DFT results

[HSE06] monoclinic sodium tin hydride NaSnH (P21/m): calculated band gap E_g = 0.29 eV
[PBEsol] trigonal strontium calcium arsenide SrCa2As2 (P-3m1): calculated band gap E_g = 1.43 eV
[r2SCAN-L] tetragonal intermetallic VAuGa2 (P4/mmm): calculated band gap E_g = 0.00 eV
[HSE06] orthorhombic magnesium yttrium oxide MgY3O (Pmmm): calculated band gap E_g = 0.00 eV